Computed values

Formula  System  Theory  Remark  Ruthenium 3d5/2 core-electron binding energy shift (ΔCEBE) from the same level in the substrate [eV]
pristine RuAl(110)  surface Ru atom (bonded to H, 6 Al and 4 Ru; level with the adsorbate-free surface's top heavy atom) beside intact adsorbed HfCp(NMe2)3, 1.00 nm⁻² coverage  RPBE ΔSCF on r²SCAN+rVV10 geometries  its lab check passed, but had no case like this; partly dissociated, with a bond stretched by over 18%; at best metastable, as a reacted form is lower  -0.15